First-principles data

- 3-layer stack of GaSe in AbbA CaaC AbbA stacking, stacking written from the bottom layer up, anion sites capitalized: rev-vdW-DF2 (remark: not checked against measurements) VBM energy with the top-side vacuum level set to zero -5.523 eV, conduction band minimum relative to the top vacuum level -4.370 eV
- AlH(CH3)2Cl* → Al(CH3)2Cl* + H* on the Al-terminated Al3Ta(110) surface: RPBE//rev-vdW-DF2 reaction barrier measured from the adsorbed reactant 1.13 eV